When SiBCNH₃Cl₅ in P2₁/m, monoclinic is calculated with r²SCAN+rVV10, the mean Bader basin volume V_Bader of Si is 4.0 Å³, the mean Bader basin volume V_Bader of B is 2.5 Å³, the mean Bader basin volume V_Bader of C is 9.1 Å³, the mean Bader basin volume V_Bader of N is 15.2 Å³, the mean Bader basin volume V_Bader of H is 6.5 Å³ and the mean Bader basin volume V_Bader of Cl is 32.1 Å³. When SrMg₂Ga₂N₄ in Cm, monoclinic is calculated with r2SCAN meta-GGA, the mean Bader basin volume V_Bader of Sr is 16.6 Å³, the mean Bader basin volume V_Bader of Mg is 5.2 Å³, the mean Bader basin volume V_Bader of Ga is 10.0 Å³ and the mean Bader basin volume V_Bader of N is 17.1 Å³. When Ba₄Zn₃In in Pmm2, orthorhombic is calculated with r2SCAN meta-GGA, the mean Bader basin volume V_Bader of Ba is 35.7 Å³, the mean Bader basin volume V_Bader of Zn is 35.1 Å³ and the mean Bader basin volume V_Bader of In is 44.1 Å³. When YVRh₂Bi₂ in Pmn2₁, orthorhombic is calculated with r2SCAN meta-GGA, the mean Bader basin volume V_Bader of Y is 15.8 Å³, the mean Bader basin volume V_Bader of V is 12.6 Å³, the mean Bader basin volume V_Bader of Rh is 22.6 Å³ and the mean Bader basin volume V_Bader of Bi is 28.4 Å³.